Computed values

With PBEsol, we obtain for the Al1 La5 Mg4 (110) surface [P4/mmm] (8.2 Å thick film) a near-Fermi-level density of states (DOS, window half-width ≈ 0.2 eV) of 1.001 states/eV per atom. Calculations on monoclinic Y2O3 [C2/m] with LDA yield a calculated bandgap of 3.9 eV. Measurements on Y2O3 (Ia-3) find a band gap of 5.6 eV (approximate value). With MACE-MPA-0+D3(BJ) (machine-learned potential), we obtain for Hf3ZrCl8 [Cm] (remark: doubtful: it relaxed to a cell whose proportions differ from the given one's by over 8%) an E_f of -1.8 eV atom⁻¹. Calculations on the tetragonal YC₂ (001) surface (6.1 Å thick film) with HSE06 (remark: doubtful: it includes the strain energy of another functional's geometry) yield a surface formation energy of 1.1 J/m². With PBEsol, we obtain for the Co1 Cu1 Ni4 (101) surface [P4/mmm] (7.2 Å thick film) a work function Φ of 4.7 eV. Calculations on the V_Ga× defect (6-fold site) in Al1 Ga3 Mg2 O8 [C2/m] (28-site supercell) with r2SCAN yield a net spin magnetisation per cell of 3 μB and a maximum site-projected spin moment of 0.576 μB. Calculations on Zr substituting for Ti in Ti2In5 [P4/mbm] (1 in 8) with HSE06 yield a near-Fermi-level density of states (DOS, window half-width ≈ 0.4 eV) of 0.490 states/eV per atom. Calculations on chalcopyrite AgInSe2 [I-42d] with MN15 yield a calculated bandgap of 2.1 eV. Experimentally, it has a band gap of 1.18 eV. With r2SCAN, we obtain for Al13 Co4 [Pnnm] an a of 12.29 Å, a unit cell dimension b of 14.33 Å and a length of lattice vector c of 8.123 Å. Calculations on the Mo3 W2 (110) surface [I4/mmm] (4.4 Å thick film) with HSE06 yield a near-Fermi-level density of states (DOS, window half-width ≈ 0.2 eV) of 0.669 states/eV per atom. Calculations on the Ag_Sc× defect in Ag4 Hf1 Sc1 [P4/mmm] (24-atom simulation cell, with respect to the elemental phases) with PBEsol yield a defect formation enthalpy ΔHf of 1.7 eV. With r2SCAN, we obtain for the (001) surface of Ba3SiO [Pnma] (11.1 Å film) an ionization potential of 1.7 eV. Calculations on Ag substituting for Ge in α-GeTe [R3m] (1 in 16) with r2SCAN yield a ΔE_sub of 0.0 eV. Calculations on C2 Ga1 Nb4 P1 [P6̄m2] with rev-vdW-DF2 yield a near-Fermi-level density of states (DOS, window half-width ≈ 0.2 eV) of 0.381 states/eV per atom. Calculations on the Y_In× defect (9-fold site) in In5 Pd1 Y3 [P31m] (27-atom simulation cell, with respect to the elemental phases) with PET-OMAD-S (machine-learned potential) yield a defect formation enthalpy ΔHf of 2.4 eV. With HISS, we obtain for the Ti_Ge defect in Ge2 N2 O1 [Cm] (sublattice concentration 1/12) a calculated width of the largest electronic gap close to EF of 5.695 eV and a calculated highest occupied to lowest unoccupied eigenvalue gap of 5.695 eV.